First-principles data

adsorbate-free W(110) against non-crystalline Si3N4 with 4.3 NH2 and 4.3 NH per square nanometre, initial uptake of MoCl5 after the inhibitor acetylacetone (enol) (100 Pa; a full layer wherever it stays), precursor at 10 Pa | transition-state theory on r2SCAN+rVV10 (no better than guessing on published processes) (remark: this method missed its lab check on sticking probabilities; first steps on ideal surfaces, not a film's selectivity; one patch of a glass that a learned potential made; the limits are for a further step that takes 1 s or no time; the slab has a lower form; this approach missed its lab check on selectivity; uptake on Si3N4 may be too high; uptake on W(110) is rough) | minimum log10 ratio of the uptake rate on W(110) to that on Si3N4 at 400 °C: -3.7 | minimum log10 ratio of the uptake rate on W(110) to that on Si3N4 at 550 °C: 15.9 | upper limit of log10(R_W(110)/R_Si3N4) for uptake at 400 °C: 0.1 | upper limit of log10(R_W(110)/R_Si3N4) for uptake at 550 °C: 35.8